Calculated properties

[r2SCAN meta-GGA] Zn₂Hg₂CdSe₅ (Imm2), (100) facet, film thickness 6.2 Å: ionization potential = 5.42 eV
[r2SCAN meta-GGA] ScRbTe₂ (R3̄m), (112̄0) facet, film thickness 10.6 Å: ionization potential = 4.27 eV
[HSE06 hybrid DFT] Ag2GaBS4 (I-4), (100) surface, 13.7 Å film: ionization potential = 6.32 eV
[HSE06+D3] TiHfSSe₃ (C2/m), nanosheet, 1 ML: ionization potential = 5.86 eV
[HSE06 hybrid DFT] Ag₂MgSiSSe₃ (Cm), (010) facet, film thickness 16.2 Å: ionization potential = 6.31 eV
[HSE06 hybrid DFT] Pt₃Te₈ (R3̄), (0001) facet, film thickness 3.6 Å: ionization potential = 4.11 eV
[r2SCAN meta-GGA] TiHfTe₄ (Imma), (110) facet, film thickness 5.5 Å: ionization potential = 5.26 eV
[HISS] Fe5O8 (C2/m), (110) surface, 4.8 Å film (remark: doubtful: this k-mesh is coarse for a metal): ionization potential = 6.84 eV
[DFT (PBEsol)] MoGaO₄F (P4/nmm), (100) facet, film thickness 13.6 Å: ionization potential = 8.06 eV
[DFT-LDA] PdF3 (P321), (10-10) surface, 6.3 Å film: ionization potential = 8.20 eV
[rev-vdW-DF2] CdHg2STe2 (Imm2), (100) surface, 8.9 Å film: ionization potential = 5.16 eV
[HSE06 hybrid DFT] Zn₃Cd₂S₂Te₃ (R3m), (112̄0) facet, film thickness 4.2 Å: ionization potential = 6.17 eV
[DFT-LDA] ZnCd₃MgTe₅ (R3m), (112̄0) facet, film thickness 4.5 Å: ionization potential = 5.66 eV
[r2SCAN meta-GGA] Sb₂STe₂, neutral missing sulfur atom (VS) (3-fold site) in a sheet, 40-atom simulation cell (remark: doubtful: the cells may differ in a second way, such as a distortion that only some of them made, so their differences needn't come from the stated change): ionization potential = 5.31 eV
[r2SCAN meta-GGA] tellurium trioxide (TeO₃), nitrogen incorporated on the oxygen sublattice (NO) in a sheet, site fraction 1/24: ionization potential = 8.97 eV
[DFT (PBEsol)] CuPt-ordered In2PAs (R3m), (11-20) surface, 6.3 Å film: ionization potential = 5.06 eV
[HSE06 hybrid DFT] lead(II) telluride (PbTe) (P6₃/mmc), (112̄0) facet, film thickness 11.2 Å: ionization potential = 4.56 eV; vs measured: PbTe (Fm-3m): ionisation energy = 5 eV (photoemission threshold)
[HSE06@PBE] Bi₂Sb₂Te₃Se₃, nanosheet: ionization potential = 5.47 eV
[DFT (PBEsol)] K2PtSb2 (Cmcm), (100) surface, 13.8 Å film: ionization potential = 2.82 eV
[optB88-vdW] AlGa₄As₅ (Imm2), (100) facet, film thickness 6.0 Å: ionization potential = 5.18 eV
[DFT (PBEsol)] scheelite-type erbium orthovanadate, (001) facet, film thickness 11.0 Å (remark: doubtful: the run may have ended in a false, metastable or unconverged electronic or spin state): ionization potential = 6.93 eV
[r2SCAN meta-GGA] VNbO4 (I41/a), (001) surface, 5.1 Å film: ionization potential = 4.91 eV
[HISS] Sn₂CaTe₃ (P3̄m1), (112̄0) facet, film thickness 6.7 Å: ionization potential = 4.60 eV
[r²SCAN+D3(BJ)] Cs2InBiI6 (R-3), (10-10) surface, 7.7 Å film: ionization potential = 5.67 eV
[r²SCAN+rVV10] rock-salt lithium iodide, (110) facet, film thickness 4.2 Å: ionization potential = 6.28 eV; vs measured: LiI (Fm-3m): ionisation energy = 7.3 eV (photoemission threshold)
[HISS] Ta₃O₇F (Cmmm), (010) facet, film thickness 16.0 Å: ionization potential = 7.15 eV
[HSE12s] Sc₂KRbAs₂O (I4mm), (100) facet, film thickness 8.7 Å: ionization potential = 2.05 eV
[r²SCAN+rVV10] PbZnF₆ (R3̄), (112̄0) facet, film thickness 13.1 Å: ionization potential = 9.55 eV
[sX-LDA] Rb2HOCl (P21/m), (100) surface, 12.5 Å film: ionization potential = 5.48 eV
[optB88-vdW] ZrHfS₂Se₂ (Pm), nanosheet, 2L (remark: doubtful): ionization potential = 6.19 eV
[DFT-LDA] Bi₂Ge₂O₇ (C2/m), (110) facet, film thickness 17.0 Å: ionization potential = 6.51 eV
[HSE06 hybrid DFT] cesium strontium bromide (CsSrBr₃) (R3c), (112̄0) facet, film thickness 8.4 Å: ionization potential = 7.30 eV